Computed values

At the HSE06 level, the (C$_{As}$–V$_{As}$) defect complex in ZB GaAs (charge -1, spin 1/2, about C1 symmetry, nucleus: Ga with 3 As at 2.50 to 2.65 Å and 1 Ga at 2.84 Å, 3.51 Å from the atom with the most spin) (remark: this charge is never the stable one; the isotropic part lacks core polarization) shows a ⁶⁹Ga isotropic hyperfine coupling of 205 MHz and an axial hyperfine coupling constant b of ⁶⁹Ga (with A∥ = a + 2b) of 9.32 MHz.
According to HSE06, P on Ga's site in zinc-blende GaP (F-43m) (charge -1, spin 1/2, about C3v symmetry, nucleus: Ga with 4 P at 2.32 to 2.38 Å, 4.66 Å from the atom with the most spin, mean of 3 alike) (remark: the isotropic part lacks core polarization) has a ⁶⁹Ga isotropic hyperfine coupling of -4.43 MHz and an axial hyperfine coupling constant b of ⁶⁹Ga (with A∥ = a + 2b) of 0.31 MHz.